Computed values

When tau-Co23B6 is calculated with r2SCAN meta-GGA, the density is 8.45 g/cm³, the energy above competing phases is 38 meV/atom, the cohesive energy is 5.11 eV/atom and the states at Fermi level is 0.78 per eV per atom.
When TaON (C2/m) is calculated with r2SCAN meta-GGA, the density is 8.68 g/cm³, the energy above competing phases is 42 meV/atom and the cohesive energy is 7.33 eV/atom.
We ran r2SCAN meta-GGA on Li4HfS4 (I-42m) and found that its density is 2.82 g/cm³, its energy above competing phases is 137 meV/atom and its cohesive energy is 4.25 eV/atom.
We ran r²SCAN+rVV10 on RbErTe2 (R-3m) and found that its density is 5.85 g/cm³ and its energy above competing phases is -152 meV/atom.
When Sc2OsAl (P4/mmm) is calculated with r²SCAN+rVV10, the density is 7.17 g/cm³, the energy above competing phases is -12 meV/atom, the cohesive energy is 5.74 eV/atom and the states at Fermi level is 0.33 per eV per atom.
As measured, Sb2S3 (Pnma) has a density of 4.6 g/cm³ (black, 298 K) and a cohesive energy of 3.12 eV per atom (heats of formation). When stibnite (Sb2S3) is calculated with r²SCAN+rVV10, the density is 4.56 g/cm³, the energy above competing phases is -69 meV/atom and the cohesive energy is 3.26 eV/atom.
When Cs4RhO5 (P21/m) is calculated with r2SCAN meta-GGA, the density is 5.07 g/cm³ and the cohesive energy is 3.43 eV/atom.
We ran r2SCAN meta-GGA on Sc3Ni2 (P-1) and found that its density is 4.65 g/cm³, its energy above competing phases is 35 meV/atom, its cohesive energy is 4.63 eV/atom and its states at Fermi level is 1.10 per eV per atom.
When YSc5N6 (C2/m) is calculated with r2SCAN meta-GGA, the density is 4.61 g/cm³, the energy above competing phases is 39 meV/atom and the cohesive energy is 6.52 eV/atom.
We ran r2SCAN meta-GGA on Bi13O20 (I23) and found that its density is 9.17 g/cm³, its energy above competing phases is 24 meV/atom and its cohesive energy is 3.87 eV/atom.
When Ga4C3 (R-3m) is calculated with r2SCAN meta-GGA, the density is 6.06 g/cm³ and the cohesive energy is 4.42 eV/atom.
As measured, Hf2Al3 (Fdd2) has a density of 8.036 g/cm³ (X-ray). We ran DFT (PBEsol) on Hf2Al3 (Fdd2) and found that its density is 8.20 g/cm³, its energy above competing phases is 12 meV/atom and its states at Fermi level is 0.48 per eV per atom.